Simulation summary

Fe₂Lu (Fd3̄m), Fe-site Zn (ZnFe), 1 in 16
functional: LAK
mean density of states in a window of roughly ±0.4 eV centred on EF: 0.520 states/eV per atom
spin polarisation in the vicinity of the Fermi level: -48.23 %
largest atomic spin magnetic moment: 2.480 μB

Zr3NbC4 (R-3m), neutral Zr vacancy (site 1 of 2), 32-atom cell
functional: DFT (PBE)
mean density of states in a window of roughly ±0.4 eV centred on EF: 0.283 states/eV per atom

AgGa₈Pt (C222)
functional: DFT (r2SCAN)
remark: doubtful
mean density of states in a window of roughly ±0.4 eV centred on EF: 0.318 states/eV per atom

antiperovskite CSc₃Sn
functional: DFT (PBE)
mean density of states in a window of roughly ±0.4 eV centred on EF: 0.453 states/eV per atom

Al₅In (P2/m)
functional: DFT (LDA)
mean density of states in a window of roughly ±0.4 eV centred on EF: 0.386 states/eV per atom

AgPt₂Zn (Pmmm), Ag-site Mg (MgAg), under +1% of biaxial strain in the (100) plane ({100} on the underlying tetragonal axes), 1 in 8
functional: vdW-DF-C09
mean density of states in a window of roughly ±0.4 eV centred on EF: 0.345 states/eV per atom

LiScTaS4 (P2/m)
functional: DFT (PBEsol)
mean density of states in a window of roughly ±0.4 eV centred on EF: 0.270 states/eV per atom

CNTiZr (P4/mmm), neutral N vacancy (VN), 32-atom cell
functional: DFT (PBEsol)
mean density of states in a window of roughly ±0.4 eV centred on EF: 0.288 states/eV per atom

rock-salt CTi
functional: DFT (r2SCAN)
mean density of states in a window of roughly ±0.4 eV centred on EF: 0.132 states/eV per atom

AgB (P63/mmc)
functional: DFT (r2SCAN)
mean density of states in a window of roughly ±0.4 eV centred on EF: 0.202 states/eV per atom

zinc-blende BiGa
functional: DFT (PBEsol)
mean density of states in a window of roughly ±0.4 eV centred on EF: 0.124 states/eV per atom

L12 CuNi₃
functional: DFT (PBEsol)
mean density of states in a window of roughly ±0.4 eV centred on EF: 1.306 states/eV per atom
spin polarisation in the vicinity of the Fermi level: -48.99 %
Hill-averaged shear modulus GH: 92.90 GPa
Young's modulus (Voigt–Reuss–Hill average): 243.5 GPa
largest atomic spin magnetic moment: 0.506 μB
mixing energy relative to Ni and Cu in the Fm3̄m structure: 36.86 meV per atom

LaIn3 (Pm-3m), Sb substituting for In, 16.7% Sb
functional: DFT (LDA)
mean density of states in a window of roughly ±0.4 eV centred on EF: 0.534 states/eV per atom

NiAs-type CrTe (P6₃/mmc)
functional: AM05
mean density of states in a window of roughly ±0.4 eV centred on EF: 0.694 states/eV per atom
spin polarisation in the vicinity of the Fermi level: 31.43 %
largest atomic spin magnetic moment: 3.207 μB
experiment: ordered moment = 2.45 μB (NiAs type, for Cr)

Au3Ag4In5 (Cm)
functional: DFT (r2SCAN)
mean density of states in a window of roughly ±0.4 eV centred on EF: 0.277 states/eV per atom

CuPt-type AsGa₂Sb, As-site Ge (GeAs), 1 in 7
functional: PBE+D3(BJ)
remark: doubtful
mean density of states in a window of roughly ±0.4 eV centred on EF: 0.137 states/eV per atom